Calculated properties

compound, system, theory, remark, log10 of the pre-exponential factor for the reaction from the adsorbed state in s⁻¹ at 250 °C, "log k (base 10, k in s⁻¹) for the surface reaction from the adsorbed state at 250 °C"
β-Si₃N₄(0001) surface terminated with 6.0 OH nm⁻² and 6.0 NH nm⁻², "reaction N-H* + RuCp2 → N-Ru(C5H5)* + CpH (RuCp2 = bis(cyclopentadienyl)ruthenium), 1.50 nm² supercell, gas pressure 10 Pa", transition-state theory on r2SCAN+rVV10, this method missed its lab check on sticking probabilities; a higher saddle may lie on the way; a lower path may exist; a structure isn't fully relaxed; the slab has a lower form; with estimated vibrations, 12.6, -14.1
"methylated amorphous SiO2 (a model of SiOCH), with 2.8 Si-CH3 and 1.4 OH per nm²", "reaction O-[C3H9Si]* + Ru(EtCp)2 → O-Ru(EtCp)* + [C3H9Si]EtCp (Ru(EtCp)2 = bis(ethylcyclopentadienyl)ruthenium) at a full inhibitor layer of hexamethyldisilazane (bound by SiMe3(NHSiMe3) + H* → SiC3H9* + SiC3H11N; 0.7 per nm²), 1.45 nm² cell, gas at 10 Pa", transition-state theory on r2SCAN+rVV10, "not checked against measurements; from a constrained structure, not a true saddle; one patch of a glass that a learned potential made; the slab may have a lower form; with estimated vibrations", 13.2, -27.9
clean (110) surface of molybdenum, "reaction Mo(PhEt)2 → Mo(PhEt)* + PhEt* (Mo(PhEt)2 = bis(ethylbenzene)molybdenum) at a full inhibitor layer of pyridine (bound by pyridine → C5H4N* + ½ H2; 4.6 per nm²), 1.54 nm² supercell, gas pressure 10 Pa", transition-state theory on r2SCAN+rVV10, "not checked against measurements; a structure isn't fully relaxed; a surface atom is drawn up, over an unknown barrier; from a constrained structure, not a true saddle; with estimated vibrations", 13.7, -53.9
amorphous HfO₂ surface bearing 6.7 OH groups per nm², "reaction O-[C6H11]* + HfCp(NMe2)3 → O-Hf(C5H5)(NMe2)2* + [C6H11]NMe2 (HfCp(NMe2)3 = (cyclopentadienyl)tris(dimethylamido)hafnium) at a full inhibitor layer of 3-hexyne (bound by hexyne + H* → C6H11*; 2.5 per nm²), less one molecule per cell,, 1.19 nm² supercell, gas pressure 10 Pa", transition-state theory on r2SCAN+rVV10, not checked against measurements; an unconfirmed saddle; one patch of a glass that a learned potential made; with estimated vibrations, 11.4, -3.2
clean (111) surface of copper, "reaction [C5H7O2]* + Hf(NEtMe)4 → NEtMe* + [C5H7O2]Hf(NEtMe)3* (Hf(NEtMe)4 = tetrakis(ethylmethylamido)hafnium) at a full inhibitor layer of acetylacetone (enol) (bound by Hacac → C5H7O2* + ½ H2; 2.7 per nm²), 1.48 nm² supercell, gas pressure 10 Pa", transition-state theory on r2SCAN+rVV10, "not checked against measurements; from a constrained structure, not a true saddle; with estimated vibrations", 13.1, 3.9
clean (0001) surface of ruthenium, "reaction RuCp2 → C10H9Ru* + H* (by C-H scission; RuCp2 = bis(cyclopentadienyl)ruthenium) at a full inhibitor layer of butanethiol (bound by BuSH → C4H9S* + ½ H2; 5.7 per nm²), 1.57 nm² supercell, gas pressure 10 Pa", transition-state theory on r2SCAN+rVV10, "not checked against measurements; from a constrained structure, not a true saddle; with estimated vibrations", 12.1, -45.0
clean (110) surface of tungsten, "reaction [C4H9N]H* + HfCp(NMe2)3 → [C4H9N]Hf(C5H5)(NMe2)2* + HNMe2 (HfCp(NMe2)3 = (cyclopentadienyl)tris(dimethylamido)hafnium) at a full inhibitor layer of butylamine (bound by BuNH2 → C4H10N* + ½ H2; 6.1 per nm²), 1.48 nm² supercell, gas pressure 10 Pa", transition-state theory on r2SCAN+rVV10, "not checked against measurements; from a constrained structure, not a true saddle; with estimated vibrations", 8.2, -108.8
bare TiN(100) surface, "reaction RuO4 → RuO3* + O* at a full inhibitor layer of butanethiol (bound by BuSH → C4H9S* + ½ H2; 5.6 per nm²), 1.78 nm² supercell, gas pressure 10 Pa", transition-state theory on r2SCAN+rVV10, "not checked against measurements; a surface atom is drawn up, over an unknown barrier; from a constrained structure, not a true saddle; other bonds change too; the inhibitors move aside, over an unknown barrier; the reference layer relaxed to a lower form; the top may be a constrained point on the way into the layer; with estimated vibrations", 12.1, -1.1